Computed values

crystal; symmetry; system; method; remark; result
Bi12SnO20; I23; hole transport; HSE06 + SOC; -; "S at carrier concentration 1e+18 cm⁻³ and T = 900 K 762 μV/K; S at carrier concentration 1e+19 cm⁻³ and T = 900 K 564 μV/K; S at carrier concentration 1e+20 cm⁻³ and T = 900 K 367 μV/K; S at carrier concentration 1e+21 cm⁻³ and T = 900 K 181 μV/K"
BaAg2SiTe3Se; P1; holes; r2SCAN + SOC; The undoped crystal's own electrons and holes change the coefficient by 10 μV/K or more up to 10¹⁹ per cm³ at 600 K and up to 10¹⁹ at 900 K, and the second set's often at heavier doping and lower temperature too. Those values hang on the gap, and on giving electrons and holes the same relaxation time. r2SCAN usually makes a gap too narrow. HSE06 gives these bands a gap of 0.55 eV; "peak thermoelectric power factor per relaxation time at room temperature 2.5 ×10¹⁰ W/(m K² s); peak thermoelectric power factor per relaxation time at 600 K 6.9 ×10¹⁰ W/(m K² s); peak thermoelectric power factor per relaxation time at 900 K 12 ×10¹⁰ W/(m K² s)"
Sr2AlO3F; P4/nmm; electrons; r2SCAN + SOC; -; "S at carrier concentration 1e+18 cm⁻³ and T = 600 K -522 μV/K; S at carrier concentration 1e+19 cm⁻³ and T = 600 K -326 μV/K; S at carrier concentration 1e+20 cm⁻³ and T = 600 K -155 μV/K; S at carrier concentration 1e+21 cm⁻³ and T = 600 K -48 μV/K"
C6H12Cl2GeSe2; Cmc21; holes; HSE06 + SOC; -; "peak thermoelectric power factor per relaxation time at room temperature 45 ×10¹⁰ W/(m K² s); peak thermoelectric power factor per relaxation time at 600 K 68 ×10¹⁰ W/(m K² s); peak thermoelectric power factor per relaxation time at 900 K 81 ×10¹⁰ W/(m K² s)"
layered LiCoO2; R-3m; -; r2SCAN+U; -; "Fröhlich polaron constant α of conduction electrons 2.07; electron-polaron binding energy Eb 157 meV; polaron effective mass m*p (electron) 2.6 m_e; αh 3.00; hole polaron binding energy 230 meV; polaron-renormalised hole mass 7.5 m_e"
Hf3Si2; P4/mbm; -; r²SCAN; -; "directionally averaged linear thermal expansion coefficient αL at 1000 K 7.6 ppm/K; directionally averaged linear thermal expansion coefficient αL at 1300 K 7.7 ppm/K"
Ca2PtN2; I4/mmm; -; r²SCAN; without LO-TO splitting; highest optical phonon frequency at Γ 760 cm^-1
TiGeSb; P4/nmm; -; PBEsol + SOC; -; "ħΩ_p 3.9 eV; rms electron speed at EF 0.50 ×10⁶ m/s; electron–phonon coupling-weighted log-average phonon energy ħω_log 20 meV; root-mean-square phonon energy ħω_2 weighted by electron–phonon coupling 23 meV; EPC constant λ × second moment of the phonon energy ⟨ω²⟩ 150 meV²; energy below which phonons contribute 50% of the EPC constant λ 19 meV"
Y6WO12; R-3; -; r²SCAN; -; "average second-order on-site IFC of Y atoms 241 N/m; average second-order on-site IFC of W atoms 542 N/m; average second-order on-site IFC of O atoms 191 N/m"
SrCu2O4; I41/a; 300 K; r²SCAN; -; "upper cut-off frequency enclosing 50% of the integrated spectral thermal conductivity κ(ω) for 100 nm grains 87 cm^-1; upper cut-off frequency enclosing 90% of the integrated spectral thermal conductivity κ(ω) for 100 nm grains 183 cm^-1"
Sr2Sn; Pnma; negative charge carriers (e⁻); HSE06 + SOC; -; maximum S²σ/τ at room temperature for abs(S) ≥ 100 μV/K 3.4 ×10¹⁰ W/(m K² s)
norrishite (KLiMn2Si4O12); -; -; r2SCAN+U; -; "average second-order on-site IFC of K atoms 21 N/m; average second-order on-site IFC of Li atoms 52 N/m; average second-order on-site IFC of Mn atoms 340 N/m; average second-order on-site IFC of Si atoms 751 N/m; average second-order on-site IFC of O atoms 333 N/m"